Computed values

a mean-field microkinetic model on rev-vdW-DF2 (worse than guessing on published processes) predicts that thermal ALD of NiSi on Ni/Si-terminated NiSi(010) (axes b < a < c) from Ni(CO)4, then SiH3Cl (doses: 10 Pa for 2 s then 100 Pa for 10 s, with 5 s purges) (remark: this model missed its lab check; growth from the precursor alone may be false; the model has no sink for the precursor's carbon, so any that stays limits growth; saturation is unsure, as dense layers rebuild the surface; unlimited, CVD-like growth from an endless supply of gas, off the film's composition, with solid C favoured; not yet steady) has a net growth per cycle (GPC) of Ni at 200 °C of 89 atoms/nm² and a net growth per cycle (GPC) of Si at 200 °C of 180 atoms/nm².

a mean-field microkinetic model on RPBE//rev-vdW-DF2 (worse than guessing on published processes) gives thermal NiCp(NO)/O3/H2 ALD of Ni on Ni(111) (doses: 10 Pa for 2 s then 100 Pa for 10 s then 100 Pa for 10 s, with 5 s purges) (remark: this model missed its lab check; the model has no sink for the precursor's carbon, so any that stays limits growth; self-limited growth) a net growth per cycle (GPC) of Ni at 300 °C of 1.4 atoms/nm² and a net growth per cycle (GPC) of Ni at 400 °C of 3.0 atoms/nm².

a mean-field microkinetic model on RPBE//rev-vdW-DF2 (worse than guessing on published processes) predicts that the Ni(tmeda)Cl2/purge/Si2H6/purge thermal ALD process for NiSi2 on NiSi2(111) (Si termination) (doses: 10 Pa for 2 s then 100 Pa for 10 s, with 5 s purges, tmeda: tetramethylethylenediamine) (remark: this model missed its lab check; growth from the precursor alone may be false; the model has no sink for the precursor's carbon, so any that stays limits growth; some by-products' volatility is assumed; the precursor may be bound too weakly, as this method favours another spin; saturation is unsure, as dense layers rebuild the surface; no growth of NiSi2; that may be false, as this functional puts deposition too far uphill) has a net growth per cycle (GPC) of Ni at 300 °C of 0.00 atoms/nm², a net growth per cycle (GPC) of Si at 300 °C of 0.00 atoms/nm², a net growth per cycle (GPC) of Ni at 400 °C of 0.071 atoms/nm² and a net growth per cycle (GPC) of Si at 400 °C of 0.016 atoms/nm².